DFT results

B–O cleavage of [BF₃-OSiH₃]⁻(aq) by OH⁻(aq) (borosilicate glass cluster model) (adduct-free direct pathway, 1 M etchant, 3 added explicit waters) was studied in ωB97M-V/C-PCM//B3LYP-D4 (remark: this method missed its lab check; the change with temperature is unreliable; continuum solvation is poor at so high a charge), where its common logarithm of the transition-state theory (TST) rate per bond per second in 1 molar etchant at 80 °C equals -18.4. Within LAK on r2SCAN geometries, an O atom (bonded to 2 In and 1 Ga; 2.74 Å from the defect) at an O vacancy holding one H (charge -1; as H on metal; the missing O was bonded to 4 In; nearest metals In at 2.0 Å, In at 2.1 Å, In at 2.3 Å, In at 2.4 Å and In at 3.8 Å) in amorphous In-Ga oxide (In:Ga = 1:1) (remark: such values missed their lab check; a learned potential made the glass; it may ionize in a larger cell; metals trap two of the electrons, and in HSE06 such forms are almost never as stable as charge +1) is found to have a ¹⁷O quadrupolar coupling constant C_Q of 5.31 MHz. An In atom (bonded to 5 O and 1 H; to 5 O without the defect; 1.99 Å from the defect) at an O vacancy holding two H (charge 0; as two H on metals; the missing O was bonded to 1 In and 2 Ga; nearest metals Ga at 2.0 Å, In at 2.0 Å, Ga at 2.4 Å, Ga at 3.0 Å and Ga at 3.2 Å) in amorphous In-Ga mixed oxide with a molar In-to-Ga ratio of 1:5 was studied in LAK on r2SCAN geometries (remark: such values missed their lab check, which had only other elements; a learned potential made the glass), where its ¹¹⁵In nuclear quadrupole coupling constant (C_Q) equals 181 MHz. Within r2SCAN+rVV10, a neutral S atom on Si's site in bare Si(001)-(2×1) surface, biaxial strain −1.5% (2.29 nm² surface cell) (remark: includes a rearrangement of the surface) is found to have a mean S–host bond length in the fourth atomic layer (under a dimer row) of 2.20 angstrom. Within r2SCAN ΔSCF on r2SCAN+rVV10 geometries, a surface Ti atom (bonded to 5 O, and to N of the adsorbate; 1.6 Å below the adsorbate-free surface's top heavy atom) beside intact adsorbed NH3 on hydroxylated anatase TiO₂(001) slab with 4.7 terminally bound OH per nm² of surface (coverage 0.78 × 10¹⁴ cm⁻²) (remark: the real surface's full reconstruction is left out; its calibration, in a metal, may not carry over; at best metastable, as a reacted form is lower; less sure for a transition metal in a compound) is found to have a Ti 2p3/2 binding energy (referenced to the vacuum level of the adsorbate-free surface, calibrated to one measured line) of 463.44 eV. Within r2SCAN+rVV10, a single Al adatom at an Cu-substituted A-type step of Al(111), with every second edge atom replaced by Cu (remark: the added element's arrangement is assumed) is found to have a closest Cu contact distance at the base of the step of 2.60 angstrom and a magnitude of the Hirshfeld spin moment at the step's foot of 0.00 Bohr magnetons. Within rev-vdW-DF2//r2SCAN+rVV10, the etch step (*O)3SiF + HF(g) → (*O)2SiF2 + *OH (HF breaking the Si-O back bond) on α-quartz SiO₂(10-10) with 7.6 vicinal silanols per 100 Å² (1.31 nm² surface cell) (remark: not checked against measurements) is found to have a pre-reaction adsorption energy (negative = favorable) of -0.65 eV and a product energy relative to the separated reactants of -0.34 eV. A Ti atom (bonded to 4 O, and to 2 Si of the surface) of intact adsorbed Ti(OiPr)4 on clean C54 TiSi₂(001) surface (coverage 0.64 × 10¹⁴ cm⁻²) was studied in r2SCAN ΔSCF on r2SCAN+rVV10 geometries (remark: its lab check passed, but had no case like this; the thin slab distorts; the surface is metastable, as it has a lower form; less sure for a transition metal in a compound), where its Ti 2p3/2 chemical shift referenced to the substrate's own Ti 2p3/2 line equals 1.93 eV, its initial-state component of the Ti 2p3/2 binding energy shift with respect to the substrate line equals 2.18 eV and its ΔBE_final(Ti 2p3/2) vs. substrate peak equals -0.25 eV.